| crystal | space group | system | theory | result | experiment |
|---|---|---|---|---|---|
| MnFe3Ni2Ge2 | Fmmm | - | hybrid DFT (HSE06) | mean density of states in a window of roughly ±0.2 eV centred on E_F 0.302 states/eV per atom; spin polarisation of the electronic states near the Fermi level -4.89 %; largest single-site spin moment (m_max) 3.922 Bohr magnetons | - |
| HfVAl | P4/nmm | - | hybrid DFT (HSE06) | mean density of states in a window of roughly ±0.2 eV centred on E_F 0.645 states/eV per atom | - |
| MgPt2In | P4/mmm | - | WC | mean density of states in a window of roughly ±0.2 eV centred on E_F 0.253 states/eV per atom; average v_F 9.953 10⁵ m/s | - |
| LaPdGeN | P4/nmm | - | optPBE-vdW | mean density of states in a window of roughly ±0.2 eV centred on E_F 0.431 states/eV per atom | - |
| ZrWS4 | Cm | - | vdW-DF3-opt1 | mean density of states in a window of roughly ±0.2 eV centred on E_F 0.563 states/eV per atom | - |
| vanadium disilicide | Fddd | constrained to the TiSi2 lattice | hybrid DFT (HSE06) | mean density of states in a window of roughly ±0.2 eV centred on E_F 0.292 states/eV per atom | - |
| BaPtZnIn | R3m | +0.75% uniaxial strain along [0001] | HSE12s+SOC | mean density of states in a window of roughly ±0.2 eV centred on E_F 0.454 states/eV per atom; average v_F 5.203 10⁵ m/s | - |
| 1T-VSe2 | P-3m1 | +0.8% biaxial strain in the (0001) plane | HSE06+D3(BJ) | mean density of states in a window of roughly ±0.2 eV centred on E_F 0.192 states/eV per atom; spin polarisation of the electronic states near the Fermi level 82.33 %; largest single-site spin moment (m_max) 1.292 Bohr magnetons; E_strained − E_unstrained 1.111 meV/atom; average in-plane normal stress (+ tensile, − compressive) 1.137 GPa | - |
| rhombohedral LaFeO3 | R-3c | - | DFT (PBEsol) | mean density of states in a window of roughly ±0.2 eV centred on E_F 0.535 states/eV per atom; spin polarisation of the electronic states near the Fermi level -62.49 %; largest single-site spin moment (m_max) 2.402 Bohr magnetons | LaFeO3 (Pnma): ordered moment 4.6 μB (for Fe) |
| MgZnIn | P-62m | constrained to the MgZnAl lattice | WC | mean density of states in a window of roughly ±0.2 eV centred on E_F 0.335 states/eV per atom | - |
| Fr2CuBr5 | P4/mmm | - | DFT (r2SCAN) | mean density of states in a window of roughly ±0.2 eV centred on E_F 0.558 states/eV per atom | - |
| TiGaSb | P4/nmm | - | DFT (r2SCAN) | mean density of states in a window of roughly ±0.2 eV centred on E_F 0.802 states/eV per atom; free-carrier plasma energy averaged over all directions 4.358 eV; ħω_p,ab 4.696 eV; ω_p ∥ c 3.585 eV; ρ_0λ averaged over transport directions 11.06 10⁻¹⁶ Ω m²; resistivity–mean free path product in the basal plane 9.944 10⁻¹⁶ Ω m² | - |
| W3NbC4 | P-6m2 | - | hybrid DFT (HSE06) | mean density of states in a window of roughly ±0.2 eV centred on E_F 0.240 states/eV per atom | - |
| CdSnAsSb | R3m | ε_[0001] = +4.5%, uniaxial | hybrid DFT (HSE06) | mean density of states in a window of roughly ±0.2 eV centred on E_F 0.019 states/eV per atom; E_strained − E_unstrained 11.61 meV/atom; uniaxial normal stress (compression negative) 2.395 GPa | - |
| LiNiAl2 | Fm-3m | on the lattice of LiPtAl2 | r²SCAN+rVV10 | mean density of states in a window of roughly ±0.2 eV centred on E_F 0.258 states/eV per atom; average v_F 9.354 10⁵ m/s; largest single-site spin moment (m_max) 0.000 Bohr magnetons | - |
| ZrPdP | P-62m | - | DFT (r2SCAN) | mean density of states in a window of roughly ±0.2 eV centred on E_F 0.647 states/eV per atom | - |
| SrAgSi3 | I4mm | - | DFT-LDA | mean density of states in a window of roughly ±0.2 eV centred on E_F 0.242 states/eV per atom | - |
| Sb3GaN4 | P3m1 | - | N12 | mean density of states in a window of roughly ±0.2 eV centred on E_F 0.318 states/eV per atom | - |
| delafossite PdCoO2 | R-3m | at a pressure of 2.5 GPa | hybrid DFT (HSE06) | mean density of states in a window of roughly ±0.2 eV centred on E_F 0.078 states/eV per atom | - |
| YRhNiB2C | I-4m2 | - | HSE12s | mean density of states in a window of roughly ±0.2 eV centred on E_F 0.169 states/eV per atom | - |
| RbNaCdF6 | P312 | shear strain of +4.5% between the [11-20] and [0001] directions | DFT (r2SCAN) | mean density of states in a window of roughly ±0.2 eV centred on E_F 1.217 states/eV per atom; E_strained − E_unstrained 1.303 meV/atom; shear stress τ 0.475 GPa | - |
| Au2HgGeTe4 | I-42m | - | vdW-DF-cx | mean density of states in a window of roughly ±0.2 eV centred on E_F 0.162 states/eV per atom | - |
| Ge2SiC | P-4m2 | - | DFT (r2SCAN) | mean density of states in a window of roughly ±0.2 eV centred on E_F 0.042 states/eV per atom | - |
| Pt2Zn2Si | P-3m1 | - | r²SCAN+SOC | mean density of states in a window of roughly ±0.2 eV centred on E_F 0.294 states/eV per atom | - |